Simulation summary

At the r2SCAN+U level, ZnTi₂(PO₄)₃ in R-3c shows an EFG tensor eigenvalue V_zz for Zn of -2.29 ×10²¹ V/m², a quadrupole asymmetry parameter for zinc of 0.00, a Zn quadrupolar coupling constant C_Q (absolute value) of 6.76 MHz, a highest NQR transition frequency for Zn of 2.03 MHz, an EFG tensor eigenvalue V_zz for Ti of -4.37 ×10²¹ V/m² and a quadrupole asymmetry parameter for titanium of 0.00. At the r2SCAN+rVV10 level, CaMg3Br8 in R-3m shows an EFG tensor eigenvalue V_zz for Ca of 0.73 ×10²¹ V/m², a quadrupole asymmetry parameter for calcium of 0.00, a Ca quadrupolar coupling constant C_Q (absolute value) of 0.716 MHz, a highest NQR transition frequency for Ca of 0.154 MHz, an EFG tensor eigenvalue V_zz for Mg of 0.28 ×10²¹ V/m² and a quadrupole asymmetry parameter for magnesium of 0.82. According to r²SCAN, CaTa₂Rh₃ in P4/mmm has an EFG tensor eigenvalue V_zz for Ca of -4.56 ×10²¹ V/m², a quadrupole asymmetry parameter for calcium of 0.00, a Ca quadrupolar coupling constant C_Q (absolute value) of 4.50 MHz, a highest NQR transition frequency for Ca of 0.964 MHz, an EFG tensor eigenvalue V_zz for Ta of 8.20 ×10²¹ V/m² and a quadrupole asymmetry parameter for tantalum of 0.00. At the r2SCAN+rVV10 level, Na₂CaCdSb₂ in Pmc2₁ shows an EFG tensor eigenvalue V_zz for Ca of 0.73 ×10²¹ V/m², a quadrupole asymmetry parameter for calcium of 0.58, a Ca quadrupolar coupling constant C_Q (absolute value) of 0.719 MHz, a highest NQR transition frequency for Ca of 0.149 MHz, an EFG tensor eigenvalue V_zz for Cd of 5.19 ×10²¹ V/m² and a quadrupole asymmetry parameter for cadmium of 0.79. At the r2SCAN+U level, Ag₅CuF₈ in I-4 shows an EFG tensor eigenvalue V_zz for Cu of -17.9 ×10²¹ V/m², a quadrupole asymmetry parameter for copper of 0.00, a Cu quadrupolar coupling constant C_Q (absolute value) of 95.4 MHz and a highest NQR transition frequency for Cu of 47.7 MHz. According to r²SCAN, LaPtAlSi₂ in I4mm has an EFG tensor eigenvalue V_zz for La of 3.54 ×10²¹ V/m², a quadrupole asymmetry parameter for lanthanum of 0.00, a La quadrupolar coupling constant C_Q (absolute value) of 17.6 MHz, a highest NQR transition frequency for La of 3.78 MHz, an EFG tensor eigenvalue V_zz for Al of -2.27 ×10²¹ V/m² and a quadrupole asymmetry parameter for aluminum of 0.00. At the r²SCAN level, Y₂InSn in Amm2 shows an EFG tensor eigenvalue V_zz for In of -10.2 ×10²¹ V/m², a quadrupole asymmetry parameter for indium of 0.54, an In quadrupolar coupling constant C_Q (absolute value) of 191 MHz, a highest NQR transition frequency for In of 31.1 MHz, an EFG tensor eigenvalue V_zz for Sn of -9.19 ×10²¹ V/m² and a quadrupole asymmetry parameter for tin of 0.02. At the r2SCAN+rVV10 level, Cs₂AgNbSe₄ in Fddd shows an EFG tensor eigenvalue V_zz for Nb of -1.15 ×10²¹ V/m², a quadrupole asymmetry parameter for niobium of 0.02, a Nb quadrupolar coupling constant C_Q (absolute value) of 8.89 MHz, a highest NQR transition frequency for Nb of 1.48 MHz, an EFG tensor eigenvalue V_zz for Se of 9.45 ×10²¹ V/m² and a quadrupole asymmetry parameter for selenium of 0.50. At the r²SCAN level, Yb₃O₄Br in Cmcm shows an EFG tensor eigenvalue V_zz for Br of -9.19 ×10²¹ V/m², a quadrupole asymmetry parameter for bromine of 0.55, a Br quadrupolar coupling constant C_Q (absolute value) of 68.6 MHz and a highest NQR transition frequency for Br of 36.0 MHz. At the r²SCAN level, BaCa2Ga2Ge2 in Immm shows an EFG tensor eigenvalue V_zz for Ge of 4.90 ×10²¹ V/m², a quadrupole asymmetry parameter for germanium of 0.29, a Ge quadrupolar coupling constant C_Q (absolute value) of 23.2 MHz and a highest NQR transition frequency for Ge of 3.84 MHz. According to r²SCAN, ErCuO₃ in Pbcm has an EFG tensor eigenvalue V_zz for Cu of -9.23 ×10²¹ V/m², a quadrupole asymmetry parameter for copper of 0.05, a Cu quadrupolar coupling constant C_Q (absolute value) of 49.1 MHz and a highest NQR transition frequency for Cu of 24.6 MHz. According to r²SCAN, SrScB₁₂ in P4/mmm has an EFG tensor eigenvalue V_zz for Sr of 0.22 ×10²¹ V/m², a quadrupole asymmetry parameter for strontium of 0.00, a Sr quadrupolar coupling constant C_Q (absolute value) of 1.60 MHz, a highest NQR transition frequency for Sr of 0.267 MHz, an EFG tensor eigenvalue V_zz for Sc of -0.07 ×10²¹ V/m² and a quadrupole asymmetry parameter for scandium of 0.00. At the r2SCAN+rVV10 level, PuCl₃ in R-3 shows an EFG tensor eigenvalue V_zz for Cl of -3.91 ×10²¹ V/m², a quadrupole asymmetry parameter for chlorine of 0.54, a Cl quadrupolar coupling constant C_Q (absolute value) of 7.73 MHz and a highest NQR transition frequency for Cl of 4.05 MHz. At the r²SCAN level, AgBi₂SbO₆ in R3 shows an EFG tensor eigenvalue V_zz for Ag of 17.2 ×10²¹ V/m², a quadrupole asymmetry parameter for silver of 0.00, an EFG tensor eigenvalue V_zz for Sb of 2.90 ×10²¹ V/m², a quadrupole asymmetry parameter for antimony of 0.00, a Sb quadrupolar coupling constant C_Q (absolute value) of 38.0 MHz and a highest NQR transition frequency for Sb of 11.4 MHz. According to r²SCAN, LaMn₄As₁₂ in Im-3 has an EFG tensor eigenvalue V_zz for La of -2.04 ×10²¹ V/m², a quadrupole asymmetry parameter for lanthanum of 0.15, a La quadrupolar coupling constant C_Q (absolute value) of 10.2 MHz, a highest NQR transition frequency for La of 2.17 MHz, an EFG tensor eigenvalue V_zz for Mn of -1.11 ×10²¹ V/m² and a quadrupole asymmetry parameter for manganese of 0.66. At the r²SCAN level, BaGaNbO₅ in C2/c shows an EFG tensor eigenvalue V_zz for Ba of 18.3 ×10²¹ V/m², a quadrupole asymmetry parameter for barium of 0.07, a Ba quadrupolar coupling constant C_Q (absolute value) of 104 MHz, a highest NQR transition frequency for Ba of 52.1 MHz, an EFG tensor eigenvalue V_zz for Ga of 1.58 ×10²¹ V/m² and a quadrupole asymmetry parameter for gallium of 0.97.